Computed values

## amorphous InGaZnO4 (cooled at 270 K/ps), defect-free
r2SCAN with semicore states results
remark: such values missed their lab check; a learned potential made the glass
mean size of the quadrupole coupling C_Q of ⁶⁷Zn (highest of 8 quenched samples): 27.4 MHz
scatter (1σ) of the mean size of the quadrupole coupling C_Q of ⁶⁷Zn (over 8 quenched samples): 2.5 MHz
mean size of the quadrupole coupling C_Q of ⁷¹Ga (mean over 8 quenched samples): 18.2 MHz
mean size of the quadrupole coupling C_Q of ⁷¹Ga (lowest of 8 quenched samples): 16.6 MHz
mean size of the quadrupole coupling C_Q of ⁷¹Ga (highest of 8 quenched samples): 20.8 MHz
scatter (1σ) of the mean size of the quadrupole coupling C_Q of ⁷¹Ga (over 8 quenched samples): 1.2 MHz